Crystal, Space group, Case, Method, Remark, Effective mass of electrons [m_e]
RaBe2AsP, Cmcm, -, r2SCAN, -, 0.47
ZnGeN2, "I-42d, #122", -, BEEF-vdW, -, 0.16
HfZr2Se3S3, P1, -, SCAN+rVV10, doubtful, 0.61
GaBP2, "P3m1, #156", -, PBEsol, doubtful: the gap is so narrow that the bands may be inverted, 0.31
HgBe3S4, "P-43m, #215", -, TASK, -, 0.24
Al3GaIn4P8, "I-4m2, #119", -, r2SCAN, -, 0.20
Mo2CaBaO8, "I-4, #82", -, vdW-DF2, -, 2.54
Mo3TeS2Se3, Cm, -, rVV10, doubtful, 0.64
LiScO2, "R-3m, #166", -, PBEsol, -, 0.56
Pb3SrSe4, "Cmmm, #65", -, HLE17, doubtful, 0.21
Lu4SrBa2O9, "R3, #146", -, mBEEF, -, 0.47
SnAlNaTe2Se2, "C2, #5", -, r2SCAN, -, 0.60
V4Se4BrCl3, Cm, -, r²SCAN+D3(BJ), doubtful, 2.19
BiLi2Cs, "Pmmn, #59", -, r2SCAN, -, 0.18
Cd2Zn3S2Te3, R3m, -, N12, doubtful: the gap is so narrow that the bands may be inverted, 0.09
Na2YScTe4, P2/m, -, PBEsol+D3(BJ)-ATM, doubtful, 0.46
KRhO2, R3m, -, revTPSS, -, 1.21
In2CrSbO8, "Cmmm, #65", -, PBEsol, -, 1.03
I4BrCl, C2, -, rVV10, -, 0.84
Bi2MgBa2, "Cmc21, #36", -, r2SCAN, -, 0.13
TlNaRb2I4, "P2/m, #10", -, AK13, -, 1.22
AlIn2P2As, "I-4m2, #119", -, PBEsol, -, 0.08
PdKO6Br, "P312, #149", -, LDA, doubtful, 2.20
AuRb2Cl, "Cmcm, #63", -, PBEsol, doubtful: the gap is so narrow that the bands may be inverted, 0.54
AlIn4AuTe8, "P-42m, #111", -, PBEsol, -, 0.07
YMg2SbO6, R3, -, PBEsol, -, 0.43
RhKSe2, "R3m, #160", -, r2SCAN, -, 0.36
CaGeSeO6, "P312, #149", -, LDA, -, 0.55
Mg2Ge2PAs3, "C2, #5", -, vdW-DF-cx, -, 0.08
ordered Mg0.5Zn0.5O, "R3m, #160", -1% (0001) biaxial strain, GLLB-SC, -, 0.33
MgPb2SSe2, "Imm2, #44", -, LDA, -, 0.20
Pb3SSe2, C2/c, -, r²SCAN+rVV10, doubtful, 0.15